Crystal  Symmetry  Method  Result
monoclinic Ag6Pd5  No. 12  r2SCAN  mean Bader charge on palladium atoms -0.14 e; mean Bader charge on silver atoms 0.12 e
ScIn2F6  P-1  r2SCAN  interband contribution to ε2 at 0.5 eV 0.00; interband contribution to ε2 at 0.75 eV 0.00; interband contribution to ε2 at 1 eV 0.00; interband contribution to ε2 at 1.25 eV 0.00; interband contribution to ε2 at 1.5 eV 0.00; interband contribution to ε2 at 2 eV 0.00
CeAuBi2  P4/nmm  r2SCAN+rVV10  total magnetic moment per atom 0.0 μB/atom
monoclinic TbLa2Tl3S6  No. 12  r2SCAN+rVV10  splitting of the top two valence bands 1.04 eV
orthorhombic ZrInLiS4  No. 74  r2SCAN  convex hull distance ΔE_hull 26 meV/atom; E_coh 4.46 eV atom⁻¹; density 3.67 g cm⁻³
NH4FeMo2O8  Pnma  r2SCAN+U  Weiss constant θ -15 K
tetragonal PdBaTe  No. 109  r2SCAN+rVV10  ratio of bulk modulus to shear modulus 2.34; longitudinal wave speed cL 3.63 km/s; shear wave velocity 1.90 km/s; average acoustic velocity 2.12 km/s; Debye temperature 205 K; lower limit of lattice thermal conductivity 0.44 W/m-K
CrCl2F  Immm  HSE06  calculated min. direct gap 3.90 eV